Computed values

Calculations on Pr-doped tetragonal (P42/nmc) HfO₂ with Pr on 12.5% of cation sites and compensating vacancies on 3.12% of O sites (cell and ions relaxed to zero stress, single Hf₂₈Pr₄O₆₂ SQS cell) with r²SCAN+rVV10 (remark: the tetragonal cell is distorted, and is tetragonal only on average) yield an effective coordination number of Pr of 7.6, a mean bond length at Pr sites of 2.408 Å, an effective coordination number of Hf of 6.7, a mean bond length at Hf sites of 2.141 Å, an effective coordination number of O of 3.4 and a mean bond length at O sites of 2.158 Å.